Ti3ZrSi4 (space group Pmmm)
functional: GGA-PBE
density of states N(E) averaged over approximately EF ± 0.2 eV: 0.569 states/eV per atom

TiO2 (space group P6222)
functional: WC
computed E_gap: 3.40 eV
measured: TiO2 (TiO2(B)): band gap = 3.0 eV (n-type)

Cd3SSeTe (space group P3m1)
functional: revPBE+D3
atomic volume: 28.7 Å3/atom

FeCo3 (space group Pm-3m)
functional: optB88-vdW
net magnetic moment μ: 1.80 μ_B/atom